{"formula": "ilmenite-type zinc metagermanate", "sg": "R-3, No. 148", "case": "W atom occupying a Zn lattice site (W_{Zn}), 1 in 8", "xc": "DFT-r2SCAN", "remark": "doubtful: the moment doesn't fit the electron count, so bands are partly filled on this k-mesh", "net spin moment of the cell [μB]": 2.963, "largest spin moment on one atom [μB]": 1.688}
{"formula": "chalcopyrite cadmium germanium phosphide", "sg": "I-42d, No. 122", "case": "Bi atom occupying a Ge lattice site (Bi_{Ge}), 1 in 10", "xc": "DFT-r2SCAN", "net spin moment of the cell [μB]": 1, "largest spin moment on one atom [μB]": 0.130}
{"formula": "stannite Cu₂HgSiTe₄", "sg": "I-42m, No. 121", "case": "Mo atom occupying a Si lattice site (Mo_{Si}), 1 in 5", "xc": "DFT-HSE06", "net spin moment of the cell [μB]": 2, "largest spin moment on one atom [μB]": 1.671}
{"formula": "FrMnO₆At", "sg": "P312, No. 149", "case": "neutral native Mn interstitial (Mnᵢ), 27-atom cell", "xc": "DFT-r2SCAN", "remark": "not the ground state", "net spin moment of the cell [μB]": 12.07, "largest spin moment on one atom [μB]": 4.772}
{"formula": "yttrium copper telluride (Y₂Cu₂Te)", "sg": "P-6m2, No. 187", "case": "Mn atom occupying a Cu lattice site (Mn_{Cu}) (site 2 of 2), 25% Mn", "xc": "r2SCAN+SOC", "remark": "doubtful", "net spin moment of the cell [μB]": 3.89}
{"formula": "sodium chromium selenide (NaCr₅Se₈)", "sg": "C2/m, No. 12", "case": "neutral Se vacancy defect (v_{Se}) (site 4 of 4), 28-atom cell", "xc": "DFT-PBEsol", "remark": "doubtful: it relaxed to a cell whose proportions differ from the given one's by over 8%", "net spin moment of the cell [μB]": 31.87, "largest spin moment on one atom [μB]": 3.294}
{"formula": "monoclinic Cu₂SiS₃", "sg": "Cc, No. 9", "case": "Mo atom occupying a Si lattice site (Mo_{Si}), 1 in 6", "xc": "DFT-r2SCAN", "net spin moment of the cell [μB]": 2}
{"formula": "akimotoite (MgSiO3)", "sg": "R-3", "case": "Ir substituting for Si, 1 in 14", "xc": "BLYP", "net spin moment of the cell [μB]": 1, "largest spin moment on one atom [μB]": 0.603}
{"formula": "Ba3GeO5", "sg": "P-43m", "case": "Na substituting for Ba, 1 in 12", "xc": "DFT-PBEsol", "net spin moment of the cell [μB]": 1, "largest spin moment on one atom [μB]": 0.290}
{"formula": "Ga₄PAs₂Sb", "sg": "Amm2, No. 38", "case": "neutral Sb vacancy defect (v_{Sb}), 32-atom cell", "xc": "r2SCAN+D3(BJ)", "net spin moment of the cell [μB]": 0.926}
{"formula": "GeBi2Te4", "sg": "R-3m", "case": "Nb substituting for Bi, 1 in 8", "xc": "rev-vdW-DF2", "net spin moment of the cell [μB]": 1.993, "largest spin moment on one atom [μB]": 1.254}
{"formula": "rhombohedral Sr₃Sc₄O₉", "sg": "R3", "case": "Hg at the Sc position (site 2 of 4), substituted fraction x = 1/8", "xc": "DFT-r2SCAN", "net spin moment of the cell [μB]": 1, "largest spin moment on one atom [μB]": 0.162}
{"formula": "nickel zirconium fluoride (NiZrF₆)", "sg": "R-3, No. 148", "case": "neutral Ni vacancy defect (v_{Ni}), 32-atom cell", "xc": "DFT-r2SCAN", "remark": "doubtful", "net spin moment of the cell [μB]": 8, "largest spin moment on one atom [μB]": 2.066}
{"formula": "CaSnO₃ (calcium tin oxide)", "sg": "R-3, No. 148", "case": "Mn atom occupying a Sn lattice site (Mn_{Sn}), 1 in 6", "xc": "DFT-r2SCAN", "net spin moment of the cell [μB]": 3, "largest spin moment on one atom [μB]": 2.718}
{"formula": "CdI2-type nickel dioxide", "case": "Cr atom occupying a Ni lattice site (Cr_{Ni}), 1 in 9", "xc": "r2SCAN+rVV10", "net spin moment of the cell [μB]": 2, "largest spin moment on one atom [μB]": 1.739}
{"formula": "ordered ZnSe₀.₅Te₀.₅", "sg": "P3m1, No. 156", "case": "Bi atom occupying a Te lattice site (Bi_{Te}) (site 4 of 4), 1 in 12", "xc": "DFT-r2SCAN", "remark": "doubtful: the moment doesn't fit the electron count, so bands are partly filled on this k-mesh", "net spin moment of the cell [μB]": 0.556, "largest spin moment on one atom [μB]": 0.108}
{"formula": "InO (indium monoxide)", "sg": "I4/mmm, No. 139", "case": "Pb atom occupying an In lattice site (Pb_{In}), 5.56% Pb", "xc": "DFT-r2SCAN", "remark": "doubtful", "net spin moment of the cell [μB]": 0.259, "largest spin moment on one atom [μB]": 0.029}
{"formula": "zircon (ZrSiO₄)", "case": "As atom occupying a Si lattice site (As_{Si}), 1 in 6", "xc": "HLE17", "net spin moment of the cell [μB]": 0.999, "largest spin moment on one atom [μB]": 0.202}
{"formula": "MgZn₅Se₂Te₄", "sg": "P3m1, No. 156", "case": "neutral Mg-on-Se antisite (Mg_{Se}) (site 2 of 2), 36-atom cell", "xc": "DFT-PBEsol", "remark": "doubtful", "net spin moment of the cell [μB]": 0.445, "largest spin moment on one atom [μB]": 0.036}
{"formula": "Al₅PAs₂Sb₂", "sg": "R3m, No. 160", "case": "neutral interstitial Cu atom (Cuᵢ), 40-atom cell", "xc": "DFT-HSE06", "remark": "doubtful", "net spin moment of the cell [μB]": 0.500, "largest spin moment on one atom [μB]": 0.058}
{"formula": "tin platinum sulfide (SnPtS₄)", "sg": "P-3m1, No. 164", "case": "neutral interstitial H atom (Hᵢ), 36-atom cell", "xc": "rev-vdW-DF2", "remark": "doubtful", "net spin moment of the cell [μB]": 0.004, "largest spin moment on one atom [μB]": 0.000}
{"formula": "GaAl₅N₅P", "sg": "R3, No. 146", "case": "Ge atom occupying an Al lattice site (Ge_{Al}) (site 1 of 3), 1 in 10", "xc": "WC", "remark": "doubtful: the moment doesn't fit the electron count, so bands are partly filled on this k-mesh", "net spin moment of the cell [μB]": 0.637, "largest spin moment on one atom [μB]": 0.157}
{"formula": "strontium titanium ruthenium oxide (Sr₂TiRuO₆)", "sg": "Fm-3m, No. 225", "case": "Al atom occupying a Ru lattice site (Al_{Ru}), 1 in 4", "xc": "DFT-HSE06", "net spin moment of the cell [μB]": 7, "largest spin moment on one atom [μB]": 1.679}
{"formula": "BaWN3", "sg": "P1", "case": "neutral Ba vacancy (site 1 of 2), 30-atom cell", "xc": "DFT-PBEsol", "remark": "doubtful: the cell isn't fully relaxed", "net spin moment of the cell [μB]": 0.004, "largest spin moment on one atom [μB]": 0.174}
{"formula": "CaMg3C4O12", "sg": "R32", "case": "P substituting for O (site 2 of 3), 1 in 24", "xc": "DFT-PBEsol", "net spin moment of the cell [μB]": 1, "largest spin moment on one atom [μB]": 0.224}
{"formula": "Ca₃SiO", "sg": "Imma, No. 74", "case": "Cr atom occupying a Ca lattice site (Cr_{Ca}) (11-fold site), 1 in 18", "xc": "DFT-r2SCAN", "net spin moment of the cell [μB]": 4.031, "largest spin moment on one atom [μB]": 3.404}
{"formula": "SnGeO3", "sg": "P21/c", "case": "Sb substituting for Ge, 1 in 8", "xc": "DFT (LDA)", "remark": "doubtful", "net spin moment of the cell [μB]": 0.153, "largest spin moment on one atom [μB]": 0.031}
{"formula": "HgZn₂S₂Se", "sg": "R3m, No. 160", "case": "P atom occupying a S lattice site (P_{S}) (next to 4 Zn), 1 in 8", "xc": "DFT-PBEsol", "remark": "doubtful", "net spin moment of the cell [μB]": 0.312, "largest spin moment on one atom [μB]": 0.044}
{"formula": "Na₂TiTeO₆", "sg": "R3, No. 146", "case": "N atom occupying an O lattice site (N_{O}) (site 2 of 2), 1 in 18", "xc": "DFT-r2SCAN", "net spin moment of the cell [μB]": 1, "largest spin moment on one atom [μB]": 0.720}
{"formula": "rock salt magnesia", "case": "Pd atom occupying a Mg lattice site (Pd_{Mg}), 1 in 27", "xc": "r2SCAN+D3(BJ)", "net spin moment of the cell [μB]": 2, "largest spin moment on one atom [μB]": 1.306}
{"formula": "beta-tellurium trioxide", "case": "P atom occupying a Te lattice site (P_{Te}), 1 in 8", "xc": "DFT-r2SCAN", "net spin moment of the cell [μB]": 0.999, "largest spin moment on one atom [μB]": 0.144}
{"formula": "lanthanum scandium nickel sulfide (LaScNiS₃)", "sg": "P2₁/m, No. 11", "case": "neutral S vacancy defect (v_{S}) (6-fold site), 24-atom cell", "xc": "PBE0", "net spin moment of the cell [μB]": 0.000, "largest spin moment on one atom [μB]": 0.013}